First-principles data

tetragonal VMgGe(100) (P4/nmm), 3.8 Å film by HSE06 (remark: doubtful: it includes the strain energy of another functional's geometry) → surface energy 1.6 J/m²
SrAuBi (P63mc), (11-20) surface, 4.8 Å film by PET-OMat-S (machine-learned potential) → surface energy 0.5 J/m²
hexagonal magnesium germanide(10-10) (P-62m), 12.3 Å film by rVV10 (remark: doubtful: it includes the strain energy of another functional's geometry) → surface energy 0.8 J/m²
CrB-type strontium monogermanide(001), 18.6 Å film by LDA (remark: doubtful: it includes the strain energy of another functional's geometry) → surface energy 0.7 J/m²
Ta8Au (I4/mmm), (001) surface, 5.1 Å film by HISS (remark: doubtful: it includes the strain energy of another functional's geometry) → surface energy 3.1 J/m²
monoclinic Cu7Ni3(100) (C2/m), 12.4 Å film by MACE-MPA-0 (machine-learned potential) → surface energy 1.9 J/m²
AlP (P42/mnm), (001) surface, 3.9 Å film by r2SCAN → surface energy 0.8 J/m²
monoclinic CoHf2Si2(010) (C2/m), 5.8 Å film by PBEsol → surface energy 2.7 J/m²
orthorhombic CuPt2Co2(010) (Imm2), 5.4 Å film by EAM (force field) → surface energy 2.4 J/m²
orthorhombic bismuth(III) phosphate(100) (Cmcm), 7.0 Å film by HSE06 → surface energy 0.3 J/m²
monoclinic TiZr2C2(010) (C2/m), 9.3 Å film by r2SCAN → surface energy 1.7 J/m²
orthorhombic RbPS3(110) (Immm), 5.4 Å film by SevenNet-l3i5+D3(BJ) (machine-learned potential) → surface energy 0.2 J/m²
rhombohedral Al3Cu4(11-20) (R3m), 5.4 Å film by BLYP (remark: doubtful: it includes the strain energy of another functional's geometry) → surface energy 0.8 J/m²
AgCuZn2 (I-4m2), (100) surface, 7.4 Å film by SCAN+rVV10 (remark: doubtful: it includes the strain energy of another functional's geometry) → surface energy 1.5 J/m²
MgSnN2 (I-42d), (110) surface, 5.1 Å film by MS1 (remark: doubtful: it includes the strain energy of another functional's geometry) → surface energy 1.7 J/m²
monoclinic Ag2SbF8(010) (C2/m), 7.7 Å film by SevenNet-l3i5 (machine-learned potential) → surface energy 0.1 J/m²